First-principles data

## amorphous indium-zinc oxide (1:1 In:Zn), O atom (bonded to 1 In and 3 Zn; 2.91 Å from the defect) at an O vacancy (charge +2; the missing O was bonded to 4 In; nearest metals In at 1.7 Å, In at 2.5 Å, In at 2.7 Å, In at 2.7 Å and Zn at 3.5 Å)
LAK on r2SCAN geometries results
remark: such values missed their lab check; a learned potential made the glass; the structure isn't a minimum in HSE06
quadrupole coupling C_Q of ¹⁷O: -3.89 MHz

## PbSe(110) (Fm$\bar{3}$m, cubic), 17.5 Å slab, relaxed in the 1×1 cell, cut between atomic planes 2.18 Å apart, with Pb and Se outermost on both sides, for the outermost Se atom
r2SCAN results
outward displacement from the bulk site: -0.10 Å
lateral displacement from the bulk site: 0.00 Å
Bader charge: -0.90 e
shortest Se-Pb distance: 2.819 Å

## GaAs, substitutional platinum impurity at the gallium site, charge -2, spin 1/2, about Cs symmetry, nucleus: As with 4 Ga at 2.45 to 2.47 Å, 6.1 Å from the atom with the most spin, mean of 2 alike
DD-PBE0 on HSE06 geometries results
remark: the isotropic part lacks core polarization
isotropic ⁷⁵As hyperfine coupling a: 46.8 MHz
axial ⁷⁵As hyperfine coupling b (A∥ = a + 2b): 8.49 MHz

## Ge-O bond breaking by H$_3$PO$_4$(aq) in GeO modeled as a Ge(OH)-OGeOH cluster, 3 further explicit waters, etchant at 1 mol/L, associative path
LC-ωPBE-D3(BJ)/SMD//B3LYP-D4 results
remark: this method missed its lab check; no saddle was found, so a constrained structure stands in for it
Gibbs energy of the first transition state relative to the separated reactants (Ge-O forms, 25 °C): 13.9 kJ/mol
Gibbs energy of the third transition state relative to the separated reactants (Ge-O forms and Ge-O breaks, 25 °C): -5.5 kJ/mol

## CaF$_2$ (Fm$\bar{3}$m, cubic), substitutional carbon impurity at the fluorine site, with the pure elements as reservoirs
HSE06 results
remark: not checked against measurements
formation energy with Fermi level at valence band top (charge -2): 26.40 eV

## reaction Zr(CH3O)(MeCp)* → Zr(CH3O)* + (MeCp)* on Si-terminated ZrSi2(021) (axes c < a < b)
harmonic transition-state theory on r2SCAN+rVV10//rev-vdW-DF2 results
remark: the same calculation in rev-vdW-DF2 missed its lab check on barriers; close to its periodic image, so may depend on the cell's size; the barrier may be too low, as DFT didn't follow the whole path; a much lower path may exist
log10 of the forward rate constant in s⁻¹ (200 °C): -7.7
log10 of the forward rate constant in s⁻¹ (300 °C): -3.9
log10 of the forward rate constant in s⁻¹ (400 °C): -1.2
log10 of the backward rate constant in s⁻¹ (300 °C, per site at unit coverages): 4.4

## clean Al(111), reaction TiCl3* → TiCl2* + Cl* (further dissociation; following TiCl4 → TiCl3* + Cl*; the grafted Ti is bonded to three Al of the surface), 1.10 nm² cell
rev-vdW-DF2//r2SCAN+rVV10 results
remark: not checked against measurements; a lower path may exist
activation barrier (from the start of the path): 0.52 eV
reverse barrier: 0.00 eV

## hydroxylated α-Al2O3(0001), with 15.3 bridging OH per nm², reaction O-H* + O-W(NtBu)2(NMe2)* → (O)2W(NtBu)2* + HNMe2 (later ligand exchange; following O-H* + W(NtBu)2(NMe2)2 → O-W(NtBu)2(NMe2)* + HNMe2; the grafted W is bonded to one O and two OH of the surface), 1.37 nm² cell
HSE06-D3(BJ)//r2SCAN+rVV10 results
remark: r2SCAN+rVV10 missed its lab check on barriers; other bonds change too; the path ends above the lowest product, and the step's own rise may be far lower
overall barrier (largest rise from any state to a later one, desorption included): 1.49 eV